Calculated properties

| formula | space group | system | method | remark | result |
|---|---|---|---|---|---|
| CoGe₃Ni₄Y₂ | P4̄m2 | - | r²SCAN+rVV10 | - | DOS within ~0.4 eV of E_F 0.603 states/eV per atom; spin polarization P close to the Fermi level -18.29 %; highest spin magnetic moment among all atomic sites 1.986 μ_B |
| CaNi₄Sn₂ | I4/mcm | substitutional Ga impurity at the Sn site (Ga(Sn)), sublattice concentration 1/8 | HSE06 | - | DOS within ~0.4 eV of E_F 0.395 states/eV per atom |
| Ti₅Tl₃ | Cmmm | - | optB88-vdW | - | net magnetization 0.11 Bohr magnetons per atom |
| Mg4Pd3Au | R-3m | - | PBEsol | without LO-TO splitting | highest-frequency Γ mode without LO–TO splitting 289 1/cm |